DFT results

1. Rb2SnBr2I2 (I4/mmm, tetragonal), lattice fixed to that of Rb2GeBr2I2: PBEsol bulk elastic modulus 25 GPa
2. SrZn2O3 (Immm, orthorhombic): HSE06 bulk elastic modulus 130 GPa
3. TiGe2SiO8 (Cmmm, orthorhombic): MACE-MPA-0 (machine-learned potential) bulk elastic modulus 219 GPa
4. Mg2NiO3 (Immm, orthorhombic): rigid-ion Morse (force field) bulk elastic modulus 176 GPa
5. ZnAl4Sb4Te (R3m, rhombohedral): PET-OMAD-S (machine-learned potential) bulk elastic modulus 47 GPa
6. HfNbCoSi2 (C2/m, monoclinic): PET-OMat-S (machine-learned potential) bulk elastic modulus 181 GPa
7. PtCu2Al3 (P4/mmm, tetragonal): SevenNet-0 (machine-learned potential) bulk elastic modulus 142 GPa
8. NiPdSi (P4/nmm): SevenNet-0 (machine-learned potential) bulk elastic modulus 189 GPa
9. KNa2AsO4 (I222, orthorhombic), lattice fixed to that of KAg2AsO4: MACE-MPA-0 (machine-learned potential) bulk elastic modulus 33 GPa
10. Al5PAs4 (Imm2, orthorhombic): MACE-MPA-0 (machine-learned potential) bulk elastic modulus 87 GPa
11. Y4NO3 (Pm-3m, cubic): r2SCAN bulk elastic modulus 166 GPa
12. Zn5SeTe4 (I-4): PET-MAD-S 1.6 (machine-learned potential) bulk elastic modulus 49 GPa
13. KLaTe4 (P4/nbm): PBEsol bulk elastic modulus 26 GPa
14. Zr4CuIn3 (P4/mmm, tetragonal): SevenNet-0 (machine-learned potential) bulk elastic modulus 102 GPa
15. C12H4F4Cl2Se2 (P-1, triclinic): rVV10 (remark: doubtful: the cell isn't fully relaxed) bulk elastic modulus 18 GPa
16. A15 Nb3Au: r2SCAN bulk elastic modulus 193 GPa
17. Zr4N4AtI3 (P-1, triclinic): PET-MAD-S 1.6+D3(BJ) (machine-learned potential) bulk elastic modulus 39 GPa
18. TiMoMgC (P63mc, hexagonal): PBEsol bulk elastic modulus 125 GPa
19. FeIn3 (P42/mnm, tetragonal): PET-OMat-S (machine-learned potential) bulk elastic modulus 76 GPa
20. VPt4 (C2/m, monoclinic): PET-OMat-S (machine-learned potential) bulk elastic modulus 235 GPa
21. LaNiRhSn2 (P4/nmm, tetragonal): PET-OMat-S (machine-learned potential) bulk elastic modulus 98 GPa
22. SrCuO6I (P-31m, trigonal): MACE-MPA-0 (machine-learned potential) bulk elastic modulus 57 GPa
23. Hg3Zn4Te7 (R3m), R3m order with 43% unlike pairs: PET-OMat-S (machine-learned potential) bulk elastic modulus 37 GPa
24. TiIr7 (Fm-3m, cubic): PET-OMat-S (machine-learned potential) bulk elastic modulus 311 GPa